Calculated properties

Crystal; System; Theory; Remark; Result
Ir(111), with a quarter layer of O in fcc hollows (2×2); "surface O atom (bonded to H and 2 Ir; 0.4 Å above the adsorbate-free surface's top heavy atom) beside the adsorbed product of the step RuCp2 → C10H9Ru* + H* (RuCp2 dissociates at a C-H bond of a ring), coverage 0.98 per nm²"; r2SCAN ΔSCF on r2SCAN+rVV10 geometries; "its lab check passed, but had no case like this; the product may have lower forms"; oxygen 1s electron binding energy below the Fermi level after calibration against a single experimental peak 530.31 eV
α-quartz SiO2(0001) with 9.7 geminal silanols per nm²; "surface O atom (bonded to 2 Si; 1.5 Å below the surface's top heavy atom; one of 7 alike)"; HSE06 ΔSCF on r2SCAN+rVV10 geometries; its lab check passed, but had no case like this; "O 1s core-electron binding energy (CEBE) relative to vacuum after calibration to a single measured line 538.14 eV; O 1s chemical shift referenced to the substrate's own O 1s line 0.16 eV"
non-crystalline Al2O3 carrying 7.2 OH per nm² of surface; "surface O atom (bonded to 2 H and Al; 0.1 Å below the adsorbate-free surface's top heavy atom) beside reacted HCl (split into Cl (on Al) and H (on O)), at a coverage of 0.90/nm²"; r2SCAN ΔSCF on r2SCAN+rVV10 geometries; "its lab check passed, but had no case like this; one small patch, and a learned potential made the glass; the surface is metastable, as it has a lower form; other products may be lower"; "O 1s BE (vs. E_vac of the adsorbate-free surface, one-point calibration to experiment) 540.70 eV; O 1s chemical shift referenced to the substrate's own O 1s line 4.67 eV; O 1s core-level shift excluding final-state screening, relative to the same line of the substrate 2.97 eV; O 1s core-level shift from the substrate line (final-state part only) 1.70 eV"
AlN(10-10), with one OH on each top Al and one H on each top N; "surface O atom (bonded to H and Al, and to Hf of the adsorbate; donating an H bond to O; level with the adsorbate-free surface's top heavy atom) beside the adsorbed product of the step O-H* + HfCl4 → O-HfCl3* + HCl, coverage 1.08 per nm²"; PBEsol ΔSCF on r2SCAN+rVV10 geometries; "its lab check passed, but had no case like this; the surface is metastable, as it has a lower form; the product may have lower forms"; O 1s BE (vs. E_vac of the adsorbate-free surface, one-point calibration to experiment) 537.03 eV
Mo(110), with half a layer of O in threefold hollows (2×1); "surface O atom (bonded to 3 Mo, and to Si of the adsorbate; 0.3 Å above the adsorbate-free surface's top heavy atom; one of 2 alike) beside reacted Si2Cl6 (split into Cl4Si2 (on O) and 2 × Cl (on Mo)), coverage 0.89 per nm²"; RPBE ΔSCF on r2SCAN+rVV10 geometries; "its lab check passed, but had no case like this; other products may be lower"; oxygen 1s electron binding energy below the Fermi level after calibration against a single experimental peak 531.70 eV
clean (100) surface of MgO; O atom (bonded to O and 2 Mg of the surface) of adsorbed atomic O, at a coverage of 0.71/nm²; HSE06 ΔSCF on r2SCAN+rVV10 geometries; less sure, as electrons probably drifted into a level that the hole pulls down; "O 1s BE (vs. E_vac of the adsorbate-free surface, one-point calibration to experiment) 535.70 eV; O 1s chemical shift referenced to the substrate's own O 1s line 2.00 eV"
non-crystalline InGaZnO4 carrying 6.9 OH per nm² of surface; "surface O atom (bonded to 2 Zn, and to Hf of the adsorbate; accepting an H bond from O; 1.7 Å below the adsorbate-free surface's top heavy atom) beside intact adsorbed HfCl4, at a coverage of 0.86/nm²"; PBEsol ΔSCF on r2SCAN+rVV10 geometries; "its lab check passed, but had no case like this; one small patch, and a learned potential made the glass; the surface is metastable, as it has a lower form; a bond of the surface opens"; "O 1s BE (vs. E_vac of the adsorbate-free surface, one-point calibration to experiment) 534.72 eV; O 1s chemical shift referenced to the substrate's own O 1s line 0.08 eV"
hydroxylated monoclinic ZrO2(-111), with 4.5 bridging OH per nm²; "O atom (in C4H10O3P; bonded to H and P, and to Zr of the surface; donating an H bond to O) of reacted BuPO3H2 (split into C4H10O3P (on Zr) and H (on O)), coverage 0.75 per nm²"; HSE06 ΔSCF on r2SCAN+rVV10 geometries; "its lab check passed, but had no case like this; other products may be lower"; "O 1s BE (vs. E_vac of the adsorbate-free surface, one-point calibration to experiment) 537.57 eV; O 1s chemical shift referenced to the substrate's own O 1s line 2.93 eV"
hydroxylated wurtzite ZnO(0001) (5.6 bridging OH/nm²); "surface O atom (bonded to H and 2 Zn; donating an H bond to O; 0.1 Å above the adsorbate-free surface's top heavy atom) beside intact adsorbed MeOH, at a coverage of 0.92/nm²"; HSE06 ΔSCF on r2SCAN+rVV10 geometries; "the slab has an unscreened polarization field; the slab's own field lowers the top's lines by roughly 0.2 eV against the substrate's; a bond of the surface opens"; "O 1s BE (vs. E_vac of the adsorbate-free surface, one-point calibration to experiment) 533.86 eV; O 1s chemical shift referenced to the substrate's own O 1s line 0.75 eV"
surface-hydroxylated m-HfO2(-111) (2.3 OH_t and 2.3 OH_br per nm²); "surface O atom (bonded to H and Hf, and to Al of the adsorbate; accepting an H bond from O; level with the adsorbate-free surface's top heavy atom) beside intact adsorbed AlMe2(OiPr), at a coverage of 0.76/nm²"; r2SCAN ΔSCF on r2SCAN+rVV10 geometries; its lab check passed, but had no case like this; "O 1s BE (vs. E_vac of the adsorbate-free surface, one-point calibration to experiment) 537.39 eV; O 1s chemical shift referenced to the substrate's own O 1s line 2.18 eV; O 1s core-level shift excluding final-state screening, relative to the same line of the substrate 0.89 eV; O 1s core-level shift from the substrate line (final-state part only) 1.29 eV"
hydroxylated anatase TiO2(001), with 4.7 terminal OH per nm²; "O atom (in C6H15O3Ti; bonded to H and Ti; accepting an H bond from O, donating an H bond to O) of the adsorbed product of the step O-Ti(OiPr)3* + H2O → O-Ti(OH)(OiPr)2* + iPrOH (earlier: Ti(OiPr)4 binds at O-H and loses OiPr as iPrOH), coverage 0.78 per nm²"; r2SCAN ΔSCF on r2SCAN+rVV10 geometries; "its lab check passed, but had no case like this; the real surface's full reconstruction is left out; the product may have lower forms"; "O 1s BE (vs. E_vac of the adsorbate-free surface, one-point calibration to experiment) 536.79 eV; O 1s chemical shift referenced to the substrate's own O 1s line 1.14 eV; O 1s core-level shift excluding final-state screening, relative to the same line of the substrate -0.23 eV; O 1s core-level shift from the substrate line (final-state part only) 1.37 eV"
bare cubic TaN(100), distorted; O atom (bonded to H and C, and to Ta of the surface) of intact adsorbed HCOOH, coverage 0.65 per nm²; r2SCAN ΔSCF on r2SCAN+rVV10 geometries; "its lab check passed, but had no case like this; the thin slab distorts; the surface is metastable, as it has a lower form; the slab is probably too thin, so it may be 0.4 eV off; at best metastable, as a reacted form is lower"; oxygen 1s electron binding energy below the Fermi level after calibration against a single experimental peak 533.61 eV